First-principles data

Within CCSD(T)//ωB97X-D3(BJ), the gas-phase dissociative ionization e⁻ + SbFBr → SbF + Br⁺ + 2 e⁻ (remark: not checked against measurements) is found to have a thermochemical threshold E_th(0 K) of 14.38 eV. An O atom (neighbours Zn at 1.96 Å (which has 4 O), Zn at 1.97 Å (4 O), Zn at 1.99 Å (3 O), Zn at 2.02 Å (5 O); 2.98 Å from the defect) at interstitial H (charge -1; as H on metal; nearest metals Zn at 1.7 Å, Zn at 1.8 Å, Zn at 2.6 Å, Zn at 3.3 Å and Zn at 3.3 Å) in amorphous gallium zinc oxide with an atomic Ga:Zn ratio of 1:5 was studied in LAK on r2SCAN geometries (remark: such values missed their lab check; a learned potential made the glass; usually not the lowest form at this charge), where its C_Q(¹⁷O) equals 2.59 MHz and its quadrupolar asymmetry equals 0.52.